Simulation summary

O9Sb2Si3 [P63/m, no. 176], at 300 kelvin; r2SCAN+rVV10; phonon frequency at which cumulative κ_lat reaches 50% of the total 47 cm⁻¹; phonon frequency at which cumulative κ_lat reaches 90% of the total 183 cm⁻¹
As4Be2GeSi [I-4, no. 82], at 300 kelvin; r2SCAN; phonon frequency at which cumulative κ_lat reaches 50% of the total 62 cm⁻¹; phonon frequency at which cumulative κ_lat reaches 90% of the total 136 cm⁻¹
N-melilite (N4O3Si3Y2), at 600 kelvin; r2SCAN; phonon frequency at which cumulative κ_lat reaches 50% of the total 79 cm⁻¹; phonon frequency at which cumulative κ_lat reaches 90% of the total 573 cm⁻¹
Sm2O2Se [P-3m1], at 300 K; r2SCAN; phonon frequency at which cumulative κ_lat reaches 50% of the total 79 cm⁻¹; phonon frequency at which cumulative κ_lat reaches 90% of the total 132 cm⁻¹